First-principles data

Q: What does DFT (LDA) give for PtCo2FeN [P4/mmm, tetragonal]?
A: The net magnetic moment μ is 1.15 μB per atom.

Q: What does mBEEF give for NpSb [P4/mmm, tetragonal]?
A: The net magnetic moment μ is 2.32 μB per atom.

Q: What does HSE12 give for CoTa7 [I4/mmm, tetragonal]?
A: The net magnetic moment μ is 0.05 μB per atom.

Task: estimate the DFT-HSE06 result for Ba3FeSn2O9 [P-3m1].
Answer: net magnetic moment μ 0.27 μB per atom

Q: What does r2SCAN+rVV10 give for AlCu2Co2Ni [Imm2, orthorhombic] (lattice parameters set to IrCo2Cu2Al values)?
A: The net magnetic moment μ is 0.64 μB per atom.

Q: What does DFT-PBEsol give for MgCdCoAs2O8 [P1] (+1.6% biaxial strain in the (001) plane)?
A: The net magnetic moment μ is 0.23 μB per atom.

Q: What does r2SCAN+rVV10 give for FeTi2N [R-3m, rhombohedral]?
A: The net magnetic moment μ is 0.32 μB per atom.

Q: What does DFT-PBEsol give for IrMnSc [Imma, orthorhombic]?
A: The net magnetic moment μ is 0.00 μB per atom.

Q: What does DFT-PBEsol give for AgCo [R-3m, rhombohedral] (biaxially strained by +1.6% in the (0001) plane)?
A: The net magnetic moment μ is 0.86 μB per atom.

Task: estimate the DFT-PBEsol result for PuNa3O4 [Fmmm, orthorhombic] (biaxially strained by +2.4% in the (001) plane).
Answer: net magnetic moment μ 0.38 μB per atom

Q: What does HISS give for Pb3Ru4Mn [I4/mmm, tetragonal] (+1.6% (001) biaxial strain, out-of-plane dimension fixed)?
A: The net magnetic moment μ is 0.00 μB per atom.

Q: What does DFT-r2SCAN give for Co7W [Fm-3m, cubic] (biaxially strained by +1% in the (001) plane)?
A: The net magnetic moment μ is 1.12 μB per atom.